First-principles data

compound & symmetry & system & functional & remark & result \\
\hline
ordered GeSe$_{0.5}$Te$_{0.5}$ & - & 2D form, uniaxially strained in-plane by +2%, normal to a shortest lattice vector & rev-vdW-DF2 & - & hole eff. mass (directional harmonic avg.) 0.145 m_e; strain energy 1.178 meV atom⁻¹; uniaxial stress as force per unit width (positive for tension) 0.830 N/m \\
H2TaNbO6 & R3 & - & DFT (PBE) & doubtful & hole eff. mass (directional harmonic avg.) 2.183 m_e \\
Mn2AsCl & P-6m2 & - & DFT (PBE) & - & hole eff. mass (directional harmonic avg.) 0.835 m_e; largest on-site spin moment 3.857 μB \\
ordered W$_{0.75}$Mo$_{0.25}$SSe & P3m1, trigonal & biaxial ε$_∥$ = -1%, (0001) plane & GFN1-xTB (tight binding) & - & hole eff. mass (directional harmonic avg.) 1.228 m_e; strain energy 2.320 meV atom⁻¹; average in-plane normal stress (+ tensile, − compressive) -2.129 GPa \\
YLaO$_3$ & R$\bar{3}$c, rhombohedral & - & DFT (r2SCAN) & - & hole eff. mass (directional harmonic avg.) 0.988 m_e \\
wolframite-type TaScO$_4$ & P2/c, monoclinic & uniaxial strain ∥ [001]: +3%, transverse dimensions constant & DFT (PBE) & - & hole eff. mass (directional harmonic avg.) 2.894 m_e; strain energy 9.261 meV atom⁻¹; axial stress under uniaxial loading (tensile positive) 8.604 GPa \\
ordered Sn$_{0.25}$Ge$_{0.25}$Si$_{0.5}$O$_2$ & Immm, orthorhombic & - & DFT (PBE) & - & hole eff. mass (directional harmonic avg.) 1.411 m_e \\
ordered Cd$_{0.5}$Zn$_{0.5}$F$_2$ & - & 2D form, uniaxially strained by +3.6% along a shortest lattice vector, transverse dimensions unchanged & DFT (PBEsol) & doubtful & hole eff. mass (directional harmonic avg.) 2.932 m_e \\
CrMoO$_6$ & Amm2, orthorhombic & biaxial ε$_∥$ = +1.5%, (001) plane & LAK & - & hole eff. mass (directional harmonic avg.) 1.542 m_e \\
Hf$_3$S$_5$Se & - & 2D form, ε$_{biax}$ = +0.75% in plane & DFT (PBEsol) & - & hole eff. mass (directional harmonic avg.) 0.234 m_e; strain energy 1.131 meV atom⁻¹; average in-plane stress σ$_{2D}$ (+ tensile, − compressive) 0.707 N/m \\
ScNaTe$_2$ & I4/mcm, tetragonal & external pressure of 1 GPa & DFT (PBE) & - & hole eff. mass (directional harmonic avg.) 0.543 m_e \\
Ag2MgHgAs2S6 & P1 & +1.5% uniaxial strain along [100] & DFT (r2SCAN) & doubtful & hole eff. mass (directional harmonic avg.) 1.178 m_e \\
ordered KCl$_{0.6}$Br$_{0.4}$ & R$\bar{3}$m, rhombohedral & applied [0001]–[11$\bar{2}$0] shear of +1.2% & DFT (PBEsol) & - & hole eff. mass (directional harmonic avg.) 2.314 m_e; strain energy 0.193 meV atom⁻¹; shear stress τ 0.163 GPa \\
ordered AlIn$_{0.5}$Ga$_{0.5}$O$_3$ & R3, rhombohedral & (0001) in-plane biaxial strain of +2%, no out-of-plane cell relaxation & DFT (PBE) & doubtful & hole eff. mass (directional harmonic avg.) 1.826 m_e \\
TaNb3N4 & Pmm2 & - & MS2 & - & hole eff. mass (directional harmonic avg.) 0.204 m_e \\
InGaAlN3 & Cmc21 & +1.5% biaxial strain in the (010) plane, other dimensions held & DFT (PBEsol) & doubtful & hole eff. mass (directional harmonic avg.) 0.466 m_e \\
Ti$_2$HfBa$_3$O$_9$ & Pmm2, orthorhombic & biaxial ε$_∥$ = +0.8%, (001) plane & LAK & doubtful & hole eff. mass (directional harmonic avg.) 1.328 m_e \\
ordered Mg$_{0.5}$Cd$_{0.5}$GaAlO$_4$ & Imm2, orthorhombic & under uniaxial strain of -1% in the [100] direction & DFT (r2SCAN) & - & hole eff. mass (directional harmonic avg.) 1.698 m_e; strain energy 0.749 meV atom⁻¹; axial stress under uniaxial loading (tensile positive) -2.184 GPa \\
MgSn5O6 & P4mm & +1.2% biaxial strain in the (001) plane & revPBE+D3 & - & hole eff. mass (directional harmonic avg.) 1.584 m_e \\
AlGe$_2$TaO$_6$ & Fm$\bar{3}$m, cubic & - & DFT (PBEsol) & doubtful & hole eff. mass (directional harmonic avg.) 0.412 m_e \\
defect chalcopyrite Ga$_2$CdSe$_4$ & - & biaxial ε$_∥$ = +4.5%, (001) plane & DFT (r2SCAN) & - & hole eff. mass (directional harmonic avg.) 0.567 m_e; strain energy 12.44 meV atom⁻¹; average in-plane normal stress (+ tensile, − compressive) 1.625 GPa \\
SnI$_2$ & Pnma, orthorhombic & - & rev-vdW-DF2 & - & hole eff. mass (directional harmonic avg.) 0.977 m_e \\
2H-WTe2 & P63/mmc & - & LDA+SOC & doubtful & hole eff. mass (directional harmonic avg.) 0.394 m_e \\
Ga$_3$In$_2$B$_3$N$_8$ & Pm, monoclinic & - & DFT (LDA) & - & hole eff. mass (directional harmonic avg.) 0.611 m_e \\
Tl$_3$AsS$_3$ & R3m, rhombohedral & applied [0001]–[11$\bar{2}$0] shear of +2.25% & WC & - & hole eff. mass (directional harmonic avg.) 0.357 m_e \\
ordered K$_{0.5}$Li$_{0.5}$TaO$_3$ & R3, rhombohedral & external pressure of 9 GPa & DFT (PBEsol) & doubtful & hole eff. mass (directional harmonic avg.) 1.899 m_e \\
ordered K$_{0.5}$Na$_{0.5}$MgAs & P4mm, tetragonal & biaxial ε$_∥$ = +3%, (100) plane & DFT (PBE) & - & hole eff. mass (directional harmonic avg.) 0.255 m_e; strain energy 8.269 meV atom⁻¹; average in-plane normal stress (+ tensile, − compressive) 1.634 GPa \\
Sb2S3 & - & sheet & DFT (r2SCAN) & - & hole eff. mass (directional harmonic avg.) 1.681 m_e \\
Sn$_3$PO$_4$F$_3$ & R3, rhombohedral & (0001) in-plane biaxial strain of +1%, no out-of-plane cell relaxation & DFT (LDA) & - & hole eff. mass (directional harmonic avg.) 2.636 m_e; strain energy 0.440 meV atom⁻¹; average in-plane normal stress (+ tensile, − compressive) 0.418 GPa \\
GeF$_2$ & P2$_1$2$_1$2$_1$, orthorhombic & biaxial ε$_∥$ = -3%, (100) plane & rev-vdW-DF2 & - & hole eff. mass (directional harmonic avg.) 2.211 m_e; strain energy 2.404 meV atom⁻¹; average in-plane normal stress (+ tensile, − compressive) -0.710 GPa \\
Hf$_2$Ba$_2$N$_3$H$_3$ & P$\bar{4}$m2, tetragonal & - & LAK & - & hole eff. mass (directional harmonic avg.) 0.750 m_e \\
AlGa2PAs2 & Imm2 & - & DFT (PBEsol) & - & hole eff. mass (directional harmonic avg.) 0.173 m_e; Hill shear modulus 44.55 GPa; Hill-averaged Young's modulus 111.7 GPa; ν$_H$ 0.254; theoretical Vickers hardness (H$_v$, empirical model) 6.727 GPa \\